Calculated properties

Calculations on interstitial-type O defect near the boundary of a SiO<sub>2</sub> layer on Si<sub>3</sub>N<sub>4</sub> (5.5 Å into the amorphous SiO2 from interface 1, bonded to 2 Si at charge 0, bonded to 2 Si at charge -2) with r2SCAN (remark: one site in one model; a metastable level in HSE06; the defect moves or rebonds away from this site; the same calculation in HSE06 missed its lab check) yield a transition level above valence band of amorphous Si3N4 (0/-1) of 0.91 eV.